DFT results

r²SCAN predicts that a Zn atom (bonded to 4 O; to 5 O without the defect; 3.78 Å from the defect) at an O vacancy holding two H (charge +2; as one H on metal and a hydroxyl; the missing O was bonded to 2 In, 1 Ga and 1 Zn; nearest metals In at 2.0 Å, Zn at 2.1 Å, Ga at 2.3 Å, In at 2.8 Å and Zn at 3.2 Å) in amorphous InGaZnO4 (remark: not checked against measurements; a learned potential made the glass; without the cell's charged background, about 0.2 eV higher per unit of positive charge; with the core hole its sign may differ) has a Zn 1s binding energy shift in the initial-state approximation, relative to the Zn mean in the pristine film of -0.02 eV and an initial-state Zn 1s core-level binding energy shift relative to the same atom in the defect-free structure of 0.42 eV.